Simulation summary

otherwise H-covered Si(110), band of the rock of SiH3 bonded to Si (mixed with the rock of SiH2 bonded to two Si; 2 modes per cell) at the reacting site before the step Si2H5* → SiH* + SiH4(g) (at two bonded surface atoms (Si-Si2H5 and Si-H)), 1.3 nm² cell
functional: PBEsol
harmonic wavenumber (intensity-weighted mean): 477 cm-1